Simulation summary

r²SCAN+rVV10 gives YGeTe4 (Cmc21) a per-atom electron population of the occupied Y(4d) states of 2.1, a per-atom electron population of the occupied Ge(4s) states of 1.6, a Ge 4s-band center vs. E_F (occupied states) of -7.76 eV, a per-atom electron population of the occupied Ge(4p) states of 2.4, a per-atom electron population of the occupied Te(5s) states of 1.8 and a Te 5s-band center vs. E_F (occupied states) of -10.70 eV.